{"compound": "amorphous In-Zn mixed oxide with a molar In-to-Zn ratio of 5:1", "system": "In atom (bonded to 6 O; 2.96 Å from the defect) at interstitial H (charge -1; as H on metal; nearest metals In at 1.8 Å, In at 1.9 Å, In at 3.0 Å, In at 3.5 Å and Zn at 3.6 Å)", "method": "r²SCAN", "remark": "not checked against measurements; a learned potential made the glass; usually not the lowest form at this charge; without the cell's charged background, about 0.2 eV higher per unit of positive charge; with the core hole its sign may differ", "initial-state contribution to the In 1s binding energy shift from the average over In atoms in the defect-free film [eV]": 0.05, "initial-state contribution to the In 1s binding energy shift, referenced to the same atom with no defect present [eV]": 0.09}
{"compound": "amorphous InGaZnO_x (In/Ga/Zn molar ratio 2/3/1)", "system": "In atom (bonded to 5 O; to 6 O without the defect; 2.24 Å from the defect) at an O vacancy holding two H (charge +2; as one H on metal and a hydroxyl; the missing O was bonded to 1 In and 2 Ga; nearest metals Ga at 1.8 Å, In at 2.2 Å, Ga at 2.5 Å, Ga at 3.4 Å and Ga at 3.8 Å)", "method": "r²SCAN", "remark": "not checked against measurements; a learned potential made the glass; without the cell's charged background, about 0.2 eV higher per unit of positive charge; with the core hole its sign may differ", "initial-state contribution to the In 1s binding energy shift from the average over In atoms in the defect-free film [eV]": 0.83, "initial-state contribution to the In 1s binding energy shift, referenced to the same atom with no defect present [eV]": 0.68}